SrRh2Zn2 (I4/mmm) | MACE-MPA-0 (machine-learned potential) | lowest optical phonon at the zone centre (negative if imaginary) 60.67 cm⁻¹
MgY2ZrO6 (P21/c), neutral O vacancy (site 2 of 3), 40-atom cell, from the pure elements | MACE-MPA-0 (machine-learned potential) | formation energy 6.23 eV